DFT (r2SCAN) predicts that AlGaPt2Ca [I-4m2] has a 5d orbital population per Pt atom (occupied states) of 9.1, a centre of gravity of the occupied Pt 5d states with respect to the Fermi energy of -3.79 eV, a 4s orbital population per Ga atom (occupied states) of 1.2, a centre of gravity of the occupied Ga 4s states with respect to the Fermi energy of -7.06 eV, a 4p orbital population per Ga atom (occupied states) of 2.3 and a centre of gravity of the occupied Ga 4p states with respect to the Fermi energy of -4.04 eV.
DFT (r2SCAN) predicts that PdIr2Rh3 [P4/mmm] has a 4d orbital population per Rh atom (occupied states) of 8.1, a centre of gravity of the occupied Rh 4d states with respect to the Fermi energy of -3.15 eV, a 5d orbital population per Ir atom (occupied states) of 7.8, a centre of gravity of the occupied Ir 5d states with respect to the Fermi energy of -3.87 eV, a 4d orbital population per Pd atom (occupied states) of 9.2 and a centre of gravity of the occupied Pd 4d states with respect to the Fermi energy of -3.10 eV.